DFT results

* Bi2Sb2SeTe5, neutral Se-on-Te antisite (next to 1 Bi and 2 Sb) in a sheet, 20-atom cell: GGA-PBE height between the outermost atoms 7.444 Å, mean outward shift of the defect site's first shell of neighbours -0.027 Å, largest shift of a host atom 0.048 Å
* Mg2H2O3 (P-3m1), sheet, 3 layers: PBE+D3(BJ) height between the outermost atoms 20.99 Å, mean spacing of the layers 7.261 Å
* GeAsSe, neutral Se-site vacancy (V_Se) in a sheet, 24-atom cell: GGA-PBEsol height between the outermost atoms 3.386 Å, mean outward shift of the defect site's first shell of neighbours -0.237 Å, largest shift of a host atom 0.399 Å
* Y₂C₂IBr, neutral antisite Br on the I sublattice (Br_I) in a sheet, 24-atom cell: GGA-PBE height between the outermost atoms 6.822 Å, mean outward shift of the defect site's first shell of neighbours -0.011 Å, largest shift of a host atom 0.014 Å
* Hf₄SeS₃Te₄, neutral antisite Se on the Te sublattice (Se_Te) (site 1 of 2) in a sheet, 36-atom cell: GGA-PBEsol height between the outermost atoms 3.432 Å, mean outward shift of the defect site's first shell of neighbours -0.025 Å, largest shift of a host atom 0.039 Å
* GeBi₂Te₄, neutral Te-site vacancy (V_Te) (next to 3 Bi and 3 Ge) in a sheet, under +3% of biaxial strain in its plane, 28-atom cell: GGA-PBE height between the outermost atoms 11.00 Å, mean outward shift of the defect site's first shell of neighbours -0.060 Å, largest shift of a host atom 0.332 Å
* ScGe2SbSe5, Bi substituting for Se (next to 6 Ge) in a sheet, 5% Bi: GGA-PBEsol height between the outermost atoms 13.14 Å, mean distance from the doped site to its 6 nearest neighbours 2.851 Å, change in area per atom 0.122 %
* TiSSe, Br substituting for Se in a sheet, 25% Br: GGA-PBEsol height between the outermost atoms 3.060 Å, mean distance from the doped site to its 3 nearest neighbours 2.629 Å, change in area per atom 0.812 %
* MoS₂ (molybdenum disulphide), Re dopant on a Mo site (Re_Mo) in a sheet, 14.3% Re: GGA-PBEsol height between the outermost atoms 3.122 Å, mean distance from the doped site to its 6 nearest neighbours 2.372 Å, change in area per atom 0.174 %
* Ga2SeS, neutral Ga vacancy (next to 1 Ga and 3 Se) in a sheet, 36-atom cell: GGA-PBEsol height between the outermost atoms 4.955 Å, mean outward shift of the defect site's first shell of neighbours -0.330 Å, largest shift of a host atom 1.416 Å
* MoTe₂ (molybdenum ditelluride), As dopant on a Te site (As_Te) in a sheet, 4.17% As: r²SCAN height between the outermost atoms 3.716 Å, mean distance from the doped site to its 3 nearest neighbours 2.564 Å, change in area per atom -0.787 %
* MnPS₃ (manganese phosphorus trisulfide), neutral Mn-site vacancy (V_Mn) in a sheet, 30-atom cell: GGA-PBE (remark: not the ground state) height between the outermost atoms 3.317 Å, mean outward shift of the defect site's first shell of neighbours 0.110 Å, largest shift of a host atom 0.182 Å
* BiScSb₂Te₆, neutral Te-site vacancy (V_Te) (site 4 of 6) in a sheet, 20-atom cell: GGA-PBEsol height between the outermost atoms 7.229 Å, mean outward shift of the defect site's first shell of neighbours -0.129 Å, largest shift of a host atom 0.302 Å
* InAuSe₂, neutral Au-site vacancy (V_Au) in a sheet, 36-atom cell: GGA-PBE height between the outermost atoms 3.768 Å, mean outward shift of the defect site's first shell of neighbours -0.258 Å, largest shift of a host atom 0.259 Å
* SnHf₃Se₂S₆, neutral S-site vacancy (V_S) (next to 2 Hf and 1 Sn) in a sheet, 36-atom cell: r²SCAN height between the outermost atoms 3.521 Å, mean outward shift of the defect site's first shell of neighbours 0.196 Å, largest shift of a host atom 0.500 Å
* BiSbSeTe₂, neutral Bi-site vacancy (V_Bi) (next to 4 Se and 2 Te) in a sheet, 20-atom cell: GGA-PBE height between the outermost atoms 7.509 Å, mean outward shift of the defect site's first shell of neighbours -0.066 Å, largest shift of a host atom 0.765 Å
* HfSeTe, Sb substituting for Se in a sheet, 25% Sb: GGA-PBEsol height between the outermost atoms 3.703 Å, mean distance from the doped site to its 3 nearest neighbours 2.837 Å, change in area per atom -0.724 %
* GeSb₂Se₄, neutral antisite Ge on the Sb sublattice (Ge_Sb) (site 2 of 2) in a sheet, 28-atom cell: rev-vdW-DF2 height between the outermost atoms 10.50 Å, mean outward shift of the defect site's first shell of neighbours -0.041 Å, largest shift of a host atom 0.169 Å
* WTaS₄, neutral antisite W on the Ta sublattice (W_Ta) in a sheet, 36-atom cell: DFT-LDA height between the outermost atoms 3.100 Å, mean outward shift of the defect site's first shell of neighbours -0.035 Å, largest shift of a host atom 0.045 Å
* TaHfSe₄, Bi dopant on a Se site (Bi_Se) (next to 2 Hf and 1 Ta) in a sheet, 12.5% Bi: GGA-PBE height between the outermost atoms 3.781 Å, mean distance from the doped site to its 3 nearest neighbours 3.020 Å, change in area per atom -0.571 %
* BSb (boron antimonide), neutral B-site vacancy (V_B) in a sheet, 32-atom cell: GGA-PBEsol height between the outermost atoms 0.000 Å, mean outward shift of the defect site's first shell of neighbours -0.154 Å, largest shift of a host atom 0.154 Å
* ordered Sc₂Se₁.₅Te₁.₅, neutral Se-site vacancy (V_Se) (6-fold site) in a sheet, 20-atom cell: GGA-PBE height between the outermost atoms 6.889 Å, mean outward shift of the defect site's first shell of neighbours 0.046 Å, largest shift of a host atom 0.067 Å
* Cd₂AsPSe₆, neutral Cd-site vacancy (V_Cd) (site 2 of 2) in a sheet, 30-atom cell: GGA-PBEsol height between the outermost atoms 3.612 Å, mean outward shift of the defect site's first shell of neighbours -0.021 Å, largest shift of a host atom 0.339 Å
* HfZrSe4, neutral Hf-on-Zr antisite in a sheet, 36-atom cell: GGA-PBEsol height between the outermost atoms 3.155 Å, mean outward shift of the defect site's first shell of neighbours -0.020 Å, largest shift of a host atom 0.021 Å
* Sb₂SeTe₂, As dopant on a Te site (As_Te) (6-fold site) in a sheet, 25% As: GGA-PBEsol height between the outermost atoms 7.156 Å, mean distance from the doped site to its 6 nearest neighbours 2.959 Å, change in area per atom -3.315 %
* GeSb₂Te₄ (GST124), neutral Sb-site vacancy (V_Sb) (site 1 of 2) in a sheet, 28-atom cell: GGA-PBE height between the outermost atoms 11.02 Å, mean outward shift of the defect site's first shell of neighbours -0.060 Å, largest shift of a host atom 0.514 Å
* CdCl₂ (cadmium(II) chloride), In dopant on a Cd site (In_Cd) in a sheet, 8.33% In: GGA-PBEsol height between the outermost atoms 2.941 Å, mean distance from the doped site to its 6 nearest neighbours 2.748 Å, change in area per atom 0.911 %
* MoO₃ (molybdenum(VI) oxide), Ta dopant on a Mo site (Ta_Mo) in a sheet, 25% Ta: GGA-PBEsol height between the outermost atoms 6.346 Å, mean distance from the doped site to its 5 nearest neighbours 1.945 Å, change in area per atom 1.383 %
* C (carbon), substitutional P atom (P_C) in a sheet, 3.12% P: GGA-PBE height between the outermost atoms 1.299 Å, mean distance from the doped site to its 3 nearest neighbours 1.765 Å, change in area per atom 1.003 %
* ZrHf₂Se₅Te, neutral antisite Zr on the Se sublattice (Zr_Se) (site 4 of 5) in a sheet, 27-atom cell: GGA-PBEsol height between the outermost atoms 4.194 Å, mean outward shift of the defect site's first shell of neighbours 0.115 Å, largest shift of a host atom 0.277 Å
* MoNbS₃Se, Cl dopant on a S site (Cl_S) (site 1 of 3) in a sheet, 16.7% Cl: GGA-PBE height between the outermost atoms 3.364 Å, mean distance from the doped site to its 3 nearest neighbours 2.527 Å, change in area per atom -0.499 %
* PdTa2S4Se2, As substituting for Se (10-fold site) in a sheet, 25% As: GGA-PBEsol height between the outermost atoms 3.974 Å, mean distance from the doped site to its 10 nearest neighbours 2.944 Å, change in area per atom 0.086 %